DFT results

According to HSE06, SbAs3S4Te2 in Cm has a mean distance from the As site to its 4 nearest neighbours of 2.575 Å.